Simulation summary

Crystal	System	Theory	Remark	Result
amorphous HfO2 with 6.7 OH per nm²	reaction O-H* + LaCp3 → O-La(C5H5)2* + CpH (LaCp3 = tris(cyclopentadienyl)lanthanum) at a full inhibitor layer of aniline (bound by aniline + OH* → C6H6N* + H2O; 4.2 per nm²), 1.19 nm² cell	rev-vdW-DF2//r2SCAN+rVV10	not checked against measurements; a surface atom is drawn up, over an unknown barrier; one patch of a glass that a learned potential made	ΔE, separated reactants → adsorbed products 1.12 eV; reaction energy from the separated reactants to the separated products 1.54 eV
TiN(111), with a full layer of O in the places of the next N, and H on one O in three, carrying the product of O-H* + MoCp2H2 → O-MoH(C5H5)2* + H2	reaction MoH(C5H5)2* + H2 → MoH2(C5H5)2* + H* (with that H on an atom that held the fragment), slab cell with a surface area of 0.93 nm²	RPBE//r2SCAN+rVV10	not checked against measurements; a product has no bond to the surface, and might desorb; other bonds change too; the precursor's own reaction is doubtful; the reference surface relaxed to a lower form	ΔE, separated reactants → adsorbed products, annealed surface -1.93 eV
a-Si3N4 with an areal density of 4.3 per nm² for NH2 and 4.3 per nm² for NH	reaction Ru(tmm)(CO)3 → Ru(tmm)(CO)2* + CO (Ru(tmm)(CO)3 = tricarbonyl(trimethylenemethane)ruthenium) at a full inhibitor layer of pinacolborane (bound by HBpin + H* → BC6H12O2* + H2; 1.7 per nm²), less one molecule per cell,, slab cell with a surface area of 1.16 nm²	optB88-vdW//r2SCAN+rVV10	not checked against measurements; its edge-sharing tetrahedra may be unusually reactive; one patch of a glass that a learned potential made; the slab has a lower form	ΔE, separated reactants → adsorbed products -0.26 eV; reaction energy from the separated reactants to the separated products 0.16 eV
bare Cu(111)	reaction [C6H6N]* + SiH3(NSi2H6) → NSi2H6* + [C6H6N]SiH3 at a full inhibitor layer of aniline (bound by aniline → C6H6N* + ½ H2; 5.4 per nm²), less one molecule per cell,, 1.48 nm² cell	rev-vdW-DF2//r2SCAN+rVV10	not checked against measurements; other bonds change too	reaction energy from the separated reactants to the separated products 0.23 eV
(110)-oriented W with a (2×1) superstructure of O in threefold hollows (one O per two surface W atoms)	reaction Ru(EtCp)2 → C14H17Ru* + H* (by C-H scission, on the surface's metal atoms; Ru(EtCp)2 = bis(ethylcyclopentadienyl)ruthenium) at a full inhibitor layer of aniline (bound by aniline → C6H6N* + ½ H2; 3.5 per nm²), slab cell with a surface area of 1.70 nm²	optB88-vdW//r2SCAN+rVV10	not checked against measurements; the inhibitors move aside, over an unknown barrier	ΔE, separated reactants → adsorbed products 1.59 eV
hydroxylated (0001) surface of hexagonal La2O3 with 10.0 OH groups per nm²	reaction O-H* + MoCl5 → O-MoCl4* + HCl at a full inhibitor layer of aniline (bound by aniline + OH* → C6H6N* + H2O; 3.3 per nm²), slab cell with a surface area of 1.20 nm²	optB88-vdW//r2SCAN+rVV10	not checked against measurements; a surface atom is drawn up, over an unknown barrier; other bonds change too; the reference layer relaxed to a lower form; the slab has a lower form; the surface has many forms, and lower ones may exist	reaction energy from the separated reactants to the separated products -0.43 eV
Si(100)-(2×1) with one Si–OH and one Si–H per dimer and all Si–OH sites along the same edge of the row	reaction Si-H* + MoCl5 → Si-MoCl4* + HCl, slab cell with a surface area of 1.18 nm²	r2SCAN+rVV10	not checked against measurements	ΔE, separated reactants → adsorbed products -0.51 eV; reaction energy from the separated reactants to the separated products -0.51 eV
clean (0001) facet of Co	reaction CoCp2 → C10H9Co* + H* (by C-H scission; CoCp2 = bis(cyclopentadienyl)cobalt) at a full inhibitor layer of acetic acid (bound by AcOH → C2H3O2* + ½ H2; 6.8 per nm²), slab cell with a surface area of 1.47 nm²	optB88-vdW//r2SCAN+rVV10	not checked against measurements; the inhibitors move aside, over an unknown barrier	ΔE, separated reactants → adsorbed products 1.64 eV
clean (0001) facet of Ru	reaction Hf(MeCp)2Me2 → HfC7H10* + C6H7* + CH3* (in which further bonds part too; Hf(MeCp)2Me2 = dimethylbis(methylcyclopentadienyl)hafnium), slab cell with a surface area of 1.57 nm²	r2SCAN+rVV10	not checked against measurements; other bonds change too	ΔE, separated reactants → adsorbed products, annealed surface -4.41 eV
amorphous MoO3 surface bearing 4.1 OH groups per square nanometer, a model of the native oxide on Mo metal	reaction Mo(C6H6)2 → Mo(C6H6)* + C6H6, slab cell with a surface area of 1.46 nm²	optB88-vdW//r2SCAN+rVV10	not checked against measurements; a structure isn't fully relaxed; one patch of a glass that a learned potential made; other bonds change too	reaction energy from the separated reactants to the separated products -1.40 eV
Si0.5Ge0.5(100)-(2×1), with one H on each dimer atom	reaction MoO2Cl2 → MoO2Cl2* (in which the surface's Ge-Si bond parts), 1.22 nm² cell	HSE06-D3(BJ)//r2SCAN+rVV10	not checked against measurements; a structure isn't fully relaxed; one random arrangement of the alloy	ΔE, separated reactants → adsorbed products, annealed surface -1.29 eV
amorphous SiO2 with 4.1 OH per 100 Å² of surface	reaction O-H* + Cu(dmap)2 → O-Cu(dmap)* + Hdmap (Cu(dmap)2 = bis(1-dimethylamino-2-propoxo)copper), slab cell with a surface area of 1.45 nm²	r2SCAN+rVV10	not checked against measurements; one patch of a glass that a learned potential made; the slab has a lower form	ΔE, separated reactants → adsorbed products -1.78 eV; reaction energy from the separated reactants to the separated products -0.61 eV; gaseous product desorption energy 1.17 eV
amorphous Al2O3 with 7.2 OH per 100 Å² of surface	reaction acetone → acetone* (bound by its C and its O, with one of the surface's OH pulled off it and onto the C in the product's settled form), slab cell with a surface area of 1.11 nm²	HSE06-D3(BJ)//r2SCAN+rVV10	not checked against measurements; one patch of a glass that a learned potential made; the slab has a lower form	ΔE, separated reactants → adsorbed products, annealed surface -0.81 eV
hydroxylated monoclinic ZrO2(-111), with 4.5 bridging OH per nm²	reaction [C4H9S]* + Zr(NMe2)4 → NMe2* + [C4H9S]Zr(NMe2)3 (Zr(NMe2)4 = tetrakis(dimethylamido)zirconium) at a full inhibitor layer of butanethiol (bound by BuSH + OH* → C4H9S* + H2O; 3.0 per nm²), 1.33 nm² cell	rev-vdW-DF2//r2SCAN+rVV10	not checked against measurements	reaction energy from the separated reactants to the separated products 0.74 eV
disordered RuO2 on Ru(0001) with an OH density of 3.8 nm⁻² (ruthenium native-oxide model)	reaction C2H3O2* → C2H3O* + O* at a full inhibitor layer of acetic acid (bound by AcOH + OH* → C2H3O2* + H2O; 3.8 per nm²), slab cell with a surface area of 1.57 nm²	optB88-vdW//r2SCAN+rVV10	r2SCAN+rVV10 missed its lab check on layers' densities and losses; its electronic state is in doubt; one patch of a glass that a learned potential made; the products may lie far above their lowest places	ΔEr (products adsorbed on the surface) 1.54 eV
θ-TaN(0001) terminated by a full layer of NH at the next N sites	reaction N-H* + Ru(EtCp)2 → N-Ru(EtCp)* + EtCpH (Ru(EtCp)2 = bis(ethylcyclopentadienyl)ruthenium), slab cell with a surface area of 0.89 nm²	r2SCAN+rVV10	not checked against measurements	reaction energy from the separated reactants to the separated products 1.55 eV; reaction energy from the separated reactants to the separated products, with the surface annealed 1.06 eV